DFT results

Task: estimate the GGA-PBEsol result for La2FeAlO6 (P4/mmm) (remark: doubtful).
Answer: minimum optical phonon frequency ω_min at the Γ point (imaginary modes negative) -43.25 cm⁻¹

Task: estimate the PET-MAD-S 1.6 (machine-learned potential) result for Pt7Pd (Fm-3m).
Answer: minimum optical phonon frequency ω_min at the Γ point (imaginary modes negative) 91.55 cm⁻¹

Task: estimate the rVV10 result for C5H8F4N2O (C2/c).
Answer: minimum optical phonon frequency ω_min at the Γ point (imaginary modes negative) 45.30 cm⁻¹

Task: estimate the HSE result for MnSiAl2 (I4/mmm) (remark: doubtful).
Answer: minimum optical phonon frequency ω_min at the Γ point (imaginary modes negative) 167.5 cm⁻¹

Q: What does rVV10 give for C16H10ZnN4O2 (P-1) (under an applied pressure of 1 GPa)?
A: The minimum optical phonon frequency ω_min at the Γ point (imaginary modes negative) is -88.17 cm⁻¹.

Q: What does MACE-MPA-0 (machine-learned potential) give for W2Pd2AgAu (Imma)?
A: The minimum optical phonon frequency ω_min at the Γ point (imaginary modes negative) is -33.16 cm⁻¹.

Task: estimate the EAM (force field) result for Co2PtFe8 (C2/m).
Answer: minimum optical phonon frequency ω_min at the Γ point (imaginary modes negative) 115.0 cm⁻¹

Q: What does GGA-PBEsol give for RbKNaSb (P63mc)?
A: The minimum optical phonon frequency ω_min at the Γ point (imaginary modes negative) is 37.90 cm⁻¹.

Q: What does r2SCAN+rVV10 give for CSe2 (Pa-3)?
A: The minimum optical phonon frequency ω_min at the Γ point (imaginary modes negative) is 27.26 cm⁻¹.

Task: estimate the SevenNet-l3i5 (machine-learned potential) result for ZrNb3CrN5 (Imm2).
Answer: minimum optical phonon frequency ω_min at the Γ point (imaginary modes negative) -69.24 cm⁻¹

Task: estimate the r²SCAN result for BaCd2P2 (P-3m1) ((11-20) plane strained biaxially by +3%).
Answer: minimum optical phonon frequency ω_min at the Γ point (imaginary modes negative) 64.78 cm⁻¹

Task: estimate the EAM (force field) result for Ag7Cu (P4/mmm).
Answer: minimum optical phonon frequency ω_min at the Γ point (imaginary modes negative) 43.33 cm⁻¹

Task: estimate the SevenNet-l3i5 (machine-learned potential) result for Mn4GaSn (Cmmm) (remark: doubtful: it relaxed to a cell whose proportions differ from the given one's by over 8%).
Answer: minimum optical phonon frequency ω_min at the Γ point (imaginary modes negative) 66.63 cm⁻¹

Q: What does PET-OMAD-S (machine-learned potential) give for Ge3SiC2 (Imm2)?
A: The minimum optical phonon frequency ω_min at the Γ point (imaginary modes negative) is -611.0 cm⁻¹.

Q: What does PET-MAD-S 1.6 (machine-learned potential) give for Zr3Ir2RhIn3 (P-62m)?
A: The minimum optical phonon frequency ω_min at the Γ point (imaginary modes negative) is 89.05 cm⁻¹.

Task: estimate the PET-OMat-S (machine-learned potential) result for Pt4GeSe5 (R-3m).
Answer: minimum optical phonon frequency ω_min at the Γ point (imaginary modes negative) -51.23 cm⁻¹

Q: What does MACE-MPA-0 (machine-learned potential) give for CrFe3Te4 (P-43m)?
A: The minimum optical phonon frequency ω_min at the Γ point (imaginary modes negative) is 49.30 cm⁻¹.

Task: estimate the MACE-MPA-0 (machine-learned potential) result for La4AgPdSn8 (Cm).
Answer: minimum optical phonon frequency ω_min at the Γ point (imaginary modes negative) 13.88 cm⁻¹

Q: What does GGA-PBEsol give for Pt2PdMn3 (P3m1) (remark: not the ground state)?
A: The minimum optical phonon frequency ω_min at the Γ point (imaginary modes negative) is 49.80 cm⁻¹.

Task: estimate the PET-OMAD-S (machine-learned potential) result for LaZnAl2Ga (I4mm).
Answer: minimum optical phonon frequency ω_min at the Γ point (imaginary modes negative) 81.35 cm⁻¹

Q: What does HSE12s give for Nb3Mo5 (P4/mmm)?
A: The minimum optical phonon frequency ω_min at the Γ point (imaginary modes negative) is 72.50 cm⁻¹.

Q: What does SevenNet-0 (machine-learned potential) give for Pb2ScBiO6 (Fm-3m)?
A: The minimum optical phonon frequency ω_min at the Γ point (imaginary modes negative) is -190.8 cm⁻¹.

Task: estimate the MACE-MPA-0 (machine-learned potential) result for Nb3CrC3 (R3m).
Answer: minimum optical phonon frequency ω_min at the Γ point (imaginary modes negative) 117.6 cm⁻¹

Q: What does PET-OMat-S (machine-learned potential) give for Mn2Fe3Pd3 (R-3m) (remark: not the ground state)?
A: The minimum optical phonon frequency ω_min at the Γ point (imaginary modes negative) is 38.05 cm⁻¹.